DFT results

monoclinic HfO2 in P21/c, interstitial C, charge +2, C1 symmetry, local vibrational mode: the 2nd highest of 3, an asymmetric O-C-O stretch / DFT (r2SCAN) / mode kinetic energy fraction on the defect C 0.68 / normalized kinetic energy distribution (KED) weight in the mode for a neighboring O atom 1.33 Å away from the defect's C 0.23 / normalized kinetic energy distribution (KED) weight in the mode for a neighboring O atom 1.31 Å away from the defect's C 0.07